First-principles data

Rb2HgUCl6 in P21/m was studied in r2SCAN+rVV10, where its V_zz at the Hg nucleus equals -3.60 ×10²¹ V/m², its η of the EFG at Hg equals 0.06, its magnitude of e²qQ/h at the Hg site equals 33.7 MHz and its highest NQR transition frequency for Hg equals 16.9 MHz.
Within r²SCAN, lead molybdenum sulfide Chevrel phase is found to have a free-carrier plasma frequency of 0.81 eV, a Fermi-surface rms average of v_F of 1.21 ×10⁵ m/s, a figure of merit ρ_0λ of 97.0 ×10⁻¹⁶ Ω m², an ω_p,min of 0.78 eV, a maximum plasma energy ħω_p of 0.87 eV and an electrical resistivity times electron mean free path (ρ·λ) for transport along the best axis of 88.4 ×10⁻¹⁶ Ω m².
The La(Al)-Cl(O) associate in alpha-aluminum(III) oxide in R-3c was studied in HSE06 (remark: Cl_O–La_Al(-1) is lower with its parts further apart; the host may rearrange around Cl_O–La_Al(-1)), where its total spin moment for q = -1 equals 0 μ_B.
CsK2Np2O7 in P21/m was studied in r²SCAN, where its cohesive energy per atom equals 5.36 eV atom⁻¹ and its volumetric mass density equals 6.31 g cm⁻³.